Calculated properties

cubic GeLuOs₂ (Fm-3m)
functional: r²SCAN
ΔE_f: 0.1 eV/atom